Simulation summary

At the PBEsol level, In6P5As (Cm) shows a harmonic average of the effective mass of holes over crystal directions of 0.088 mₑ, a G_VRH of 31.77 GPa and a Young's modulus (Voigt–Reuss–Hill average) of 82.16 GPa. According to PBE+D3(BJ), a sheet of MgGeBr6 (R3) (2 layers) (remark: doubtful) has a harmonic average of the effective mass of holes over crystal directions of 0.996 mₑ. At the PBE level, KNaH₂SeS (Pm) shows a harmonic average of the effective mass of holes over crystal directions of 0.979 mₑ. According to PBEsol, ordered Ba₂Zr₀.₅Ti₀.₅SnO₆ (I4/mmm) (remark: doubtful) has a harmonic average of the effective mass of holes over crystal directions of 1.228 mₑ. At the PBE+D3(BJ) level, an ultrathin sheet of yttrium(III) chloride (C2/m) (2-layer-thick film) (remark: doubtful) shows a harmonic average of the effective mass of holes over crystal directions of 2.903 mₑ. At the PBE+U level, Be₃ZnS₂Se₂ (R3m) shows a harmonic average of the effective mass of holes over crystal directions of 0.450 mₑ. At the PBE+D3(BJ) level, ordered In₂Si₁.₅Ge₀.₅O₇ (R3̄m) shows a harmonic average of the effective mass of holes over crystal directions of 3.266 mₑ. At the PBE level, ordered InP₀.₆As₀.₄ (I4̄m2) (remark: doubtful: the gap is so narrow that the bands may be inverted) shows a harmonic average of the effective mass of holes over crystal directions of 0.053 mₑ. According to LDA, Al₆P₂As₃Sb (Cm) has a harmonic average of the effective mass of holes over crystal directions of 0.307 mₑ. At the PBEsol level, a sheet of InAlSe2 shows a harmonic average of the effective mass of holes over crystal directions of 3.113 mₑ. At the PBE level, ordered Sn₀.₅Si₀.₅O₂ (C2) (remark: doubtful) shows a harmonic average of the effective mass of holes over crystal directions of 3.125 mₑ. According to PBE+D2, NaLiAl2O4 (C2/m) (remark: doubtful) has a harmonic average of the effective mass of holes over crystal directions of 2.420 mₑ. At the PBE level, ordered HfSnTe₀.₅S₁.₅Se₂ (P1) (remark: doubtful) shows a harmonic average of the effective mass of holes over crystal directions of 2.940 mₑ. At the PBEsol level, HfSiC2 (P63mc) shows a harmonic average of the effective mass of holes over crystal directions of 0.387 mₑ, a G_VRH of 56.36 GPa, a Young's modulus (Voigt–Reuss–Hill average) of 152.6 GPa, an elastic modulus C11 of 291.2 GPa and an elastic modulus C12 of 101.4 GPa. At the GFN1-xTB (tight binding) level, an ultrathin sheet of Zr₃Se₂S₄ (remark: doubtful) shows a harmonic average of the effective mass of holes over crystal directions of 1.653 mₑ. According to PBE+D3(BJ), In3Al2P5 (Cm) has a harmonic average of the effective mass of holes over crystal directions of 0.265 mₑ. According to revPBE, CsRb3Br2I2 (I4mm) has a harmonic average of the effective mass of holes over crystal directions of 1.447 mₑ and a mixing enthalpy with respect to P4/mmm Cs₂BrI and P4/mmm Rb₂BrI of 3.518 meV atom⁻¹. According to r2SCAN, BaPbHfZrO6 (Pmmm) (remark: doubtful) has a harmonic average of the effective mass of holes over crystal directions of 1.659 mₑ. According to PBEsol, ordered MgSn₀.₅Si₀.₅N₂ (I4̄) has a harmonic average of the effective mass of holes over crystal directions of 1.070 mₑ. According to r2SCAN, ordered Sr₀.₅Ca₀.₅CO₃ (Pmc2₁) (remark: doubtful) has a harmonic average of the effective mass of holes over crystal directions of 3.973 mₑ. At the r2SCAN level, CaMg₃Se₄ (Pm3̄m) shows a harmonic average of the effective mass of holes over crystal directions of 0.386 mₑ, a G_VRH of 42.38 GPa, a Young's modulus (Voigt–Reuss–Hill average) of 103.5 GPa, a mixing enthalpy with respect to Fm3̄m MgSe and Fm3̄m CaSe of 58.29 meV atom⁻¹, a Poisson's ratio (Hill) of 0.221 and a vL (polycrystal) of 5.413 km s⁻¹. At the LDA level, Sr2Pb2Bi2AsCl3 (Cm) (remark: doubtful: the gap is so narrow that the bands may be inverted) shows a harmonic average of the effective mass of holes over crystal directions of 0.236 mₑ. According to mBJ, Al₂GaB₃N₆ (Cm) has a harmonic average of the effective mass of holes over crystal directions of 0.738 mₑ. According to LDA+U, BaPbMoWO8 (I-4) has a harmonic average of the effective mass of holes over crystal directions of 2.178 mₑ and a mixing enthalpy with respect to I4̄ Pb₂MoWO₈ and I4̄ Ba₂MoWO₈ of 5.430 meV atom⁻¹.